{"formula": "monoclinic (ClO2)PF6", "sg": "No. 15", "xc": "BSE on r²SCAN", "Cl K-edge linear dichroism [Mb]": 1.38, "BSE core-exciton binding energy of the first Cl K-edge peak [eV]": 6.1}
{"formula": "triclinic (ClF2)(PF6)", "sg": "No. 2", "xc": "BSE on r²SCAN", "Cl K-edge linear dichroism [Mb]": 2.06, "BSE core-exciton binding energy of the first Cl K-edge peak [eV]": 6.9}